First-principles data

| compound | symmetry | method | remark | result |
|---|---|---|---|---|
| TlNa2 | P6/mmm | PET-OMAD-S (machine-learned potential) | without LO-TO splitting | maximum zone-center phonon frequency (no LO-TO splitting) 163 cm-1 |
| InGaAlP3 | P3m1, #156 | GW (G₀W₀@PBE) | - | computed band gap 1.84 eV |
| PrFeNi4 | P-6m2, #187 | CHGNet 0.3.0 (machine-learned potential) | - | cell volume per atom 14.4 Å^3/atom |
| BaGeAs2 | P3m1, #156 | PBE+D3(BJ) | - | cell volume per atom 33.1 Å^3/atom |